Ta (Im-3m), -0.5% biaxial strain in the (111) plane by GAM -> density of states N(E) averaged over approximately E_F ± 0.2 eV 1.313 states/eV per atom, ⟨v_F⟩ 5.615 10⁵ m/s, energy relative to the unstrained structure 1.313 meV atom⁻¹, mean biaxial stress (tension positive) -2.066 GPa